First-principles data

According to PBEsol, a nanosheet of TaVNb₂S₈ has a work function φ of 5.46 eV.
According to PBE, the neutral point defect Sb(Ge) in a sheet of GeSb₂Se₂Te₂ (28-atom supercell) (remark: doubtful) has a work function φ of 3.99 eV.
At the PBE level, Se substituting for As in a sheet of Zn2AsBr (1 in 9) (remark: doubtful) shows a work function φ of 3.44 eV.
According to LDA, the (11-20) surface of Li5TlIn [R3m] (4.6 Å film) has a work function φ of 3.16 eV.
At the r²SCAN level, a (001) film of ZrSb (about 8 Å thick, with Ga for the outermost Sb) shows a work function φ of 3.55 eV.
At the PBE level, the (101) surface of CuAl2-type CrSb2 [I4/mcm] (4.3 Å film) shows a work function φ of 3.99 eV.
At the PBE level, a (010)-oriented FeNiB₂ surface [Amm2, #38] (film 7.3 angstroms in thickness) shows a work function φ of 4.69 eV.
According to PBEsol, a (001)-oriented orthorhombic LaRhO₃ surface (film 8.1 angstroms in thickness) has a work function φ of 4.22 eV.
According to PBEsol, the (010) surface of PtPd3Ni2Si3 [Amm2] (5.3 Å film) has a work function φ of 4.75 eV.
At the PBEsol level, a (100)-oriented HfCoNiSi₂ surface [I4̄m2, #119] (film 3.7 angstroms in thickness) shows a work function φ of 4.45 eV.
According to PBE, the (11-20) surface of Ti4CN3 [R-3m] (7.5 Å film) has a work function φ of 3.33 eV.
According to PBE, a (101̄0)-oriented V₂AlC MAX phase surface [P6₃/mmc, #194] (film 12.6 angstroms in thickness) has a work function φ of 3.86 eV.
According to PBE, the (110) surface of YInN2 [P4/mmm] (7.2 Å film) has a work function φ of 3.75 eV.
At the r²SCAN level, a (112̄0)-oriented Ti₃NbCN₃ surface [R3m, #160] (film 6.0 angstroms in thickness) shows a work function φ of 3.42 eV.
At the PBEsol level, a (100)-oriented PtNiSi₂ surface [Pmn2₁, #31] (film 5.2 angstroms in thickness) shows a work function φ of 4.78 eV.
According to PBE, a (010)-oriented Ti₃Cr₃S surface [Cm, #8] (film 11.4 angstroms in thickness) (remark: doubtful) has a work function φ of 2.83 eV.